RbHS (space group R3m); r2SCAN meta-GGA; atomic volume 26.6 A^3/atom